DFT results

With rev-vdW-DF2, we obtain for the band of the scissor of NH2 bonded to Si (one mode per cell) at the reacting site after the step N-H* + Hf(NEtMe)4 → N-Hf(NEtMe)3* + HNEtMe on SiO2(101) (α-cristobalite, 4.9 NH2/nm²) (1.6 nm² per periodic cell) (remark: not checked against measurements; one of several forms of this termination; the product may have lower forms) an IR intensity per cell from the dynamic dipole normal to the surface of 12 km/mol.

With r²SCAN+rVV10, we obtain for the band of the bend of OH bonded to Hf and Si (one mode per cell) at the reacting site after the step O-H* + HfCl4 → O-HfCl3* + HCl on Si(100)-(2×1) with 0.5 ML OH and 0.5 ML H (one of each on every dimer, OH all on one side of the row) (1.2 nm² per periodic cell) (remark: not checked against measurements; this method's intensities are noisy on Si and Ge, and weak ones by twofold or more; the product may have lower forms) an IR intensity per cell from the dynamic dipole normal to the surface of 74 km/mol.